Simulation summary

Q: What does PBEsol give for the band of the rock of CH3 bonded to C (mixed with the wag of CH2 bonded to C and Si; one mode per cell) at the reacting site after the step O-H* + Si(nPr)(OMe)3 → O-Si(nPr)(OMe)2* + MeOH on α-cristobalite SiO2(101) with 4.9 single silanols per nm² (1.6 nm² cell) (remark: not checked against measurements; the product may have lower forms; rough, from few k-points)?
A: The absolute IR intensity A per cell (E ∥ surface, both directions summed) is 3.1 km/mol.